r2SCAN+rVV10 predicts that an antipolar Pbca Hf0.5Zr0.5O2 (100) slab in vacuum (3 cation layers) (10.0 x 5.2 x 5.1 Å reference cell for hkl, interleaved Hf and Zr planes, uncovered surfaces) (remark: not checked against measurements; it may have no barrier to the lower form; only metastable) has a mean bond length in cation layer 1 (counted from the face with the higher vacuum level) of 2.007 Å, a mean bond length in cation layer 2 (counted from the face with the higher vacuum level) of 2.133 Å and a mean bond length in cation layer 3 (counted from the face with the higher vacuum level) of 2.076 Å.

r2SCAN+rVV10 gives a free-standing (100) film of 6 cation layers cut from antipolar orthorhombic (Pbca) ZrO2 (indexed on a 10.1 × 5.3 × 5.1 Å cell, 1×2 cell, bare) (remark: not checked against measurements) a mean bond length in cation layer 1 (counted from the surface, mean of both faces) of 2.088 Å, a mean bond length in cation layer 2 (counted from the surface, mean of both faces) of 2.147 Å and a mean bond length in cation layer 3 (counted from the surface, mean of both faces) of 2.153 Å.

r2SCAN+rVV10 gives an m-HfO2 (111) slab in vacuum (P21/c, 5 cation layers) (each face with 4 extra O in peroxide form per 49 Å² surface cell) (remark: not checked against measurements) a mean bond length in cation layer 1 (counted from the surface, mean of both faces) of 2.135 Å, a mean bond length in cation layer 2 (counted from the surface, mean of both faces) of 2.120 Å and a mean bond length in cation layer 3 (counted from the surface, mean of both faces) of 2.123 Å.